DFT results

Task: estimate the r2SCAN+rVV10 result for CsNiUS3 [Cmcm, orthorhombic].
Answer: modulus of the nickel nuclear quadrupole coupling e²Qq/h 19.2 MHz and highest zero-field quadrupole resonance frequency of the Ni nuclei 10.0 MHz

Task: estimate the DFT-r2SCAN result for LaCoP [I4_1md, tetragonal].
Answer: modulus of the cobalt nuclear quadrupole coupling e²Qq/h 63.2 MHz, highest zero-field quadrupole resonance frequency of the Co nuclei 12.9 MHz, V_zz at the P nucleus -0.87 ×10²¹ V/m² and P quadrupolar asymmetry parameter η_Q 0.15

Q: What does DFT-r2SCAN give for Mg8Pd2Zn [C2/m, monoclinic]?
A: The modulus of the zinc nuclear quadrupole coupling e²Qq/h is 8.01 MHz and the highest zero-field quadrupole resonance frequency of the Zn nuclei is 2.26 MHz.

Task: estimate the r2SCAN+rVV10 result for C5H4ClNO [Fdd2, orthorhombic].
Answer: modulus of the nitrogen nuclear quadrupole coupling e²Qq/h 3.95 MHz, highest zero-field quadrupole resonance frequency of the N nuclei 3.04 MHz, V_zz at the Cl nucleus 34.6 ×10²¹ V/m², Cl quadrupolar asymmetry parameter η_Q 0.14, modulus of the chlorine nuclear quadrupole coupling e²Qq/h 68.3 MHz and highest zero-field quadrupole resonance frequency of the Cl nuclei 34.2 MHz

Q: What does DFT-r2SCAN give for TiCrP [Pnma, orthorhombic]?
A: The modulus of the chromium nuclear quadrupole coupling e²Qq/h is 7.74 MHz, the highest zero-field quadrupole resonance frequency of the Cr nuclei is 3.91 MHz, the V_zz at the P nucleus is 0.98 ×10²¹ V/m² and the P quadrupolar asymmetry parameter η_Q is 0.84.

Task: estimate the DFT-r2SCAN result for K2Na2LiReO6 [C2/m, monoclinic].
Answer: modulus of the sodium nuclear quadrupole coupling e²Qq/h 3.12 MHz, highest zero-field quadrupole resonance frequency of the Na nuclei 1.74 MHz, V_zz at the Li nucleus 0.33 ×10²¹ V/m², Li quadrupolar asymmetry parameter η_Q 0.34, modulus of the lithium nuclear quadrupole coupling e²Qq/h 0.320 MHz and highest zero-field quadrupole resonance frequency of the Li nuclei 0.163 MHz

Q: What does DFT-r2SCAN give for Y2CoNiAl4 [Amm2, orthorhombic]?
A: The modulus of the nickel nuclear quadrupole coupling e²Qq/h is 8.46 MHz and the highest zero-field quadrupole resonance frequency of the Ni nuclei is 4.32 MHz.

Q: What does DFT-r2SCAN give for scheelite-type NaLaMo2O8 [I-4]?
A: The modulus of the lanthanum nuclear quadrupole coupling e²Qq/h is 37.4 MHz and the highest zero-field quadrupole resonance frequency of the La nuclei is 8.01 MHz.

Task: estimate the r2SCAN+rVV10 result for C20H12CuN2O4 [C2/c, monoclinic].
Answer: modulus of the copper nuclear quadrupole coupling e²Qq/h 23.2 MHz and highest zero-field quadrupole resonance frequency of the Cu nuclei 11.6 MHz

Q: What does DFT-r2SCAN give for Na3Sc2InSe6 [C2/m, monoclinic]?
A: The modulus of the indium nuclear quadrupole coupling e²Qq/h is 5.56 MHz and the highest zero-field quadrupole resonance frequency of the In nuclei is 0.927 MHz.

Task: estimate the DFT-r2SCAN result for SrMg2Ag9 [R-3m, rhombohedral].
Answer: modulus of the magnesium nuclear quadrupole coupling e²Qq/h 0.338 MHz and highest zero-field quadrupole resonance frequency of the Mg nuclei 0.101 MHz

Q: What does DFT-r2SCAN give for Ta3Ru4Zn [P4/mmm, tetragonal]?
A: The modulus of the zinc nuclear quadrupole coupling e²Qq/h is 0.725 MHz and the highest zero-field quadrupole resonance frequency of the Zn nuclei is 0.217 MHz.

Task: estimate the DFT-r2SCAN result for Ir2CuGa2 [P4/mbm].
Answer: modulus of the gallium nuclear quadrupole coupling e²Qq/h 25.1 MHz and highest zero-field quadrupole resonance frequency of the Ga nuclei 13.7 MHz

Q: What does r2SCAN+U give for TiTaO4 [I4_1md, tetragonal]?
A: The modulus of the tantalum nuclear quadrupole coupling e²Qq/h is 816 MHz and the highest zero-field quadrupole resonance frequency of the Ta nuclei is 172 MHz.

Q: What does DFT-r2SCAN give for UNi2Ru [P4/mmm, tetragonal]?
A: The modulus of the ruthenium nuclear quadrupole coupling e²Qq/h is 147 MHz and the highest zero-field quadrupole resonance frequency of the Ru nuclei is 44.2 MHz.

Task: estimate the DFT-r2SCAN result for Ca2Zn2Al3 [C2/m, monoclinic].
Answer: modulus of the zinc nuclear quadrupole coupling e²Qq/h 8.53 MHz and highest zero-field quadrupole resonance frequency of the Zn nuclei 2.51 MHz

Task: estimate the r2SCAN+U result for NbVF6 [Fm-3m, cubic].
Answer: modulus of the vanadium nuclear quadrupole coupling e²Qq/h 2.97 MHz, highest zero-field quadrupole resonance frequency of the V nuclei 0.636 MHz, V_zz at the F nucleus 9.33 ×10²¹ V/m² and F quadrupolar asymmetry parameter η_Q 0.52

Task: estimate the DFT-r2SCAN result for TiPt4Zn2Ga [P4/mmm, tetragonal].
Answer: modulus of the gallium nuclear quadrupole coupling e²Qq/h 6.61 MHz and highest zero-field quadrupole resonance frequency of the Ga nuclei 3.31 MHz

Task: estimate the DFT-r2SCAN result for La4Zn2InAl [R-3m].
Answer: modulus of the indium nuclear quadrupole coupling e²Qq/h 15.6 MHz, highest zero-field quadrupole resonance frequency of the In nuclei 2.60 MHz, V_zz at the Al nucleus -0.11 ×10²¹ V/m², Al quadrupolar asymmetry parameter η_Q 0.00, modulus of the aluminum nuclear quadrupole coupling e²Qq/h 0.374 MHz and highest zero-field quadrupole resonance frequency of the Al nuclei 0.112 MHz

Q: What does DFT-r2SCAN give for RbSc(SeO3)2 [P6_3mc, hexagonal]?
A: The modulus of the scandium nuclear quadrupole coupling e²Qq/h is 8.41 MHz and the highest zero-field quadrupole resonance frequency of the Sc nuclei is 1.80 MHz.

Task: estimate the DFT-r2SCAN result for La2TaIr3 [R-3m].
Answer: modulus of the tantalum nuclear quadrupole coupling e²Qq/h 2099 MHz and highest zero-field quadrupole resonance frequency of the Ta nuclei 450 MHz

Task: estimate the r2SCAN+U+rVV10 result for CuBrCl [Cm, monoclinic].
Answer: modulus of the bromine nuclear quadrupole coupling e²Qq/h 195 MHz, highest zero-field quadrupole resonance frequency of the Br nuclei 98.0 MHz, V_zz at the Cl nucleus -11.2 ×10²¹ V/m², Cl quadrupolar asymmetry parameter η_Q 0.35, modulus of the chlorine nuclear quadrupole coupling e²Qq/h 22.1 MHz and highest zero-field quadrupole resonance frequency of the Cl nuclei 11.3 MHz

Q: What does DFT-r2SCAN give for HfTiBiP [P-3m1]?
A: The modulus of the titanium nuclear quadrupole coupling e²Qq/h is 2.38 MHz, the highest zero-field quadrupole resonance frequency of the Ti nuclei is 0.511 MHz, the V_zz at the Bi nucleus is -17.9 ×10²¹ V/m², the Bi quadrupolar asymmetry parameter η_Q is 0.00, the modulus of the bismuth nuclear quadrupole coupling e²Qq/h is 182 MHz and the highest zero-field quadrupole resonance frequency of the Bi nuclei is 30.4 MHz.

Q: What does DFT-r2SCAN give for SrPd4B [Pnma, orthorhombic]?
A: The modulus of the boron nuclear quadrupole coupling e²Qq/h is 0.641 MHz and the highest zero-field quadrupole resonance frequency of the B nuclei is 0.339 MHz.

Task: estimate the DFT-r2SCAN result for Nb2Pt9Al [P4/mmm].
Answer: modulus of the aluminum nuclear quadrupole coupling e²Qq/h 0.928 MHz and highest zero-field quadrupole resonance frequency of the Al nuclei 0.278 MHz

Task: estimate the DFT-r2SCAN result for SrPd3Ga4 [P4/mmm, tetragonal].
Answer: modulus of the gallium nuclear quadrupole coupling e²Qq/h 10.8 MHz and highest zero-field quadrupole resonance frequency of the Ga nuclei 5.54 MHz

Task: estimate the DFT-r2SCAN result for LaZnAl [Pnma, orthorhombic].
Answer: modulus of the zinc nuclear quadrupole coupling e²Qq/h 6.34 MHz, highest zero-field quadrupole resonance frequency of the Zn nuclei 1.82 MHz, V_zz at the Al nucleus 0.71 ×10²¹ V/m², Al quadrupolar asymmetry parameter η_Q 0.23, modulus of the aluminum nuclear quadrupole coupling e²Qq/h 2.52 MHz and highest zero-field quadrupole resonance frequency of the Al nuclei 0.748 MHz

Q: What does DFT-r2SCAN give for MoNiIr2 [I4/mmm, tetragonal]?
A: The modulus of the nickel nuclear quadrupole coupling e²Qq/h is 2.34 MHz and the highest zero-field quadrupole resonance frequency of the Ni nuclei is 1.17 MHz.

Task: estimate the DFT-r2SCAN result for TaRuPd2 [P4/mmm, tetragonal].
Answer: modulus of the ruthenium nuclear quadrupole coupling e²Qq/h 57.5 MHz, highest zero-field quadrupole resonance frequency of the Ru nuclei 17.3 MHz, V_zz at the Pd nucleus -4.17 ×10²¹ V/m², Pd quadrupolar asymmetry parameter η_Q 0.36, modulus of the palladium nuclear quadrupole coupling e²Qq/h 66.5 MHz and highest zero-field quadrupole resonance frequency of the Pd nuclei 19.5 MHz

Q: What does DFT-r2SCAN give for Zr4BiSbP2 [P-6m2]?
A: The modulus of the antimony nuclear quadrupole coupling e²Qq/h is 77.1 MHz, the highest zero-field quadrupole resonance frequency of the Sb nuclei is 23.1 MHz, the V_zz at the P nucleus is 0.41 ×10²¹ V/m² and the P quadrupolar asymmetry parameter η_Q is 0.00.

Q: What does r2SCAN+rVV10 give for Tl2UO2S2 [C2/m, monoclinic]?
A: The modulus of the oxygen nuclear quadrupole coupling e²Qq/h is 0.426 MHz, the highest zero-field quadrupole resonance frequency of the O nuclei is 0.123 MHz, the V_zz at the S nucleus is -3.23 ×10²¹ V/m², the S quadrupolar asymmetry parameter η_Q is 0.46, the modulus of the sulfur nuclear quadrupole coupling e²Qq/h is 5.42 MHz and the highest zero-field quadrupole resonance frequency of the S nuclei is 2.80 MHz.

Q: What does DFT-r2SCAN give for CsRbRuO4 [P2_1/m, monoclinic]?
A: The modulus of the rubidium nuclear quadrupole coupling e²Qq/h is 15.5 MHz, the highest zero-field quadrupole resonance frequency of the Rb nuclei is 8.02 MHz, the V_zz at the Ru nucleus is 0.37 ×10²¹ V/m², the Ru quadrupolar asymmetry parameter η_Q is 0.80, the modulus of the ruthenium nuclear quadrupole coupling e²Qq/h is 4.16 MHz and the highest zero-field quadrupole resonance frequency of the Ru nuclei is 1.14 MHz.